Calculated properties

beta-gallium oxide (C2/m, no. 12), substitutional Li on the Ga site paired with substitutional Zr on the Ga site, charge -1, on the Ga site with 6 O at 1.94 to 2.07 Å, atom: Li with 6 O at 1.95 to 2.36 Å, part of the defect | PBEsol ΔSCF on r2SCAN geometries (remark: such values missed their lab check, which had only other elements) | Li 1s core-level shift with respect to Li_Ga in the -2 charge state: 0.56 eV